First-principles data

## theta-Al₂O₃, nitrogen–nitrogen defect pair (N_O–N_O), charge -1, spin 1/2, on the O site with 3 Al at a mean 1.79 Å and the O site with 3 Al at a mean 1.79 Å, about C2h symmetry, nucleus: Al with 3 O at 1.77 to 1.80 Å and 1 N at 1.78 Å, 1.78 Å from the atom with the most spin, mean of 4 alike
hybrid DFT (HSE06) results
remark: this charge is never the stable one; the isotropic part lacks core polarization
smallest-magnitude principal component of A(²⁷Al): -20.7 MHz
aluminum-27 A-tensor principal value ranked second by magnitude: -21.4 MHz
largest-magnitude principal value of the ²⁷Al hyperfine tensor: -23.8 MHz

## wurtzite AlN (No. 186), sulfur–vacancy defect pair (S_N–V_N), charge -1, spin 1/2, about C1 symmetry, nucleus: Al with 4 N at 1.86 to 1.90 Å, 6.07 Å from the atom with the most spin
hybrid DFT (HSE06) results
remark: the isotropic part lacks core polarization
smallest-magnitude principal component of A(²⁷Al): 22.2 MHz
aluminum-27 A-tensor principal value ranked second by magnitude: 22.3 MHz
largest-magnitude principal value of the ²⁷Al hyperfine tensor: 27.0 MHz